Simulation summary

[PET-MAD-S 1.6 (machine-learned potential)] Al2InPd8 (space group No. 2), V_Al (q = 0) center, 33-atom supercell, elemental reference states: formation energy = 3.3 eV
[r2SCAN] CuRu2Zn9 (space group No. 123), Ru_Zn (q = 0) center (site 3 of 4), 48-atom supercell, elemental reference states: formation energy = 1.4 eV